First-principles data

O16 P4 Sb3 Sn1 (Pm), Mössbauer signal from 121Sb nuclei; DFT (r2SCAN); average isomer shift relative to InSb: -6.22 mm/s
Mg3Sb2 (C2/m), 121Sb Mössbauer spectrum; r2SCAN+rVV10; average isomer shift relative to InSb: 1.43 mm/s
La2Ir4ZnSb3 (P-4m2), 121Sb Mössbauer spectrum; DFT (r2SCAN); average isomer shift relative to InSb: 2.64 mm/s
Ca3Rh2Sb3 (Cmcm), 121Sb Mössbauer spectrum; DFT (r2SCAN); average isomer shift relative to InSb: 1.24 mm/s
Ti12Sb3Te (Pmmm), 121Sb Mössbauer spectrum; DFT (r2SCAN); average isomer shift relative to InSb: 2.99 mm/s
Cs1 Rb1 Sb2 Sn2 (P3m1), Mössbauer signal from 121Sb nuclei; r2SCAN+rVV10; average isomer shift relative to InSb: -0.29 mm/s
Au5 Sb3 Sr2 (Ibam), Mössbauer signal from 121Sb nuclei; r2SCAN+rVV10; average isomer shift relative to InSb: 0.14 mm/s
LaPd6Sb3 (P1), 121Sb Mössbauer spectrum; DFT (r2SCAN); average isomer shift relative to InSb: 0.25 mm/s
Pd3 Sb4 Sr2 Ti1 (P-4m2), Mössbauer signal from 121Sb nuclei; DFT (r2SCAN); average isomer shift relative to InSb: 0.56 mm/s
Sb2 Se2 Te1 (R3m), Mössbauer signal from 121Sb nuclei; r2SCAN+rVV10; average isomer shift relative to InSb: -6.86 mm/s
Ca2 Cu4 Ge1 Sb3 (P-4m2), Mössbauer signal from 121Sb nuclei; DFT (r2SCAN); average isomer shift relative to InSb: 1.38 mm/s
Co1 Fe1 Sb4 (P2/m), Mössbauer signal from 121Sb nuclei; DFT (r2SCAN); average isomer shift relative to InSb: -0.37 mm/s